Simulation summary

Within DFT-LDA, Sc4P3Se in Pm-3m is found to have an average DOS within approximately ±0.2 eV of the Fermi level of 0.204 states/eV per atom, a G_Hill of 72.27 GPa, a VRH Young's modulus of 177.9 GPa, a second-order elastic constant C11 of 258.6 GPa, a second-order elastic constant C12 of 35.72 GPa and a second-order elastic constant C44 of 53.71 GPa.
Within r²SCAN+SOC, Sc3Si2 in P4/mbm is found to have an average DOS within approximately ±0.2 eV of the Fermi level of 0.931 states/eV per atom.
Within GGA-PBEsol, Ta5Cr in P4/mmm is found to have an average DOS within approximately ±0.2 eV of the Fermi level of 1.242 states/eV per atom, a G_Hill of 43.83 GPa, a VRH Young's modulus of 123.0 GPa, a second-order elastic constant C11 of 310.6 GPa, a second-order elastic constant C12 of 161.0 GPa and a second-order elastic constant C13 of 167.9 GPa.
Within HSE, Zr4InSiC2 in P-6m2 is found to have an average DOS within approximately ±0.2 eV of the Fermi level of 0.320 states/eV per atom.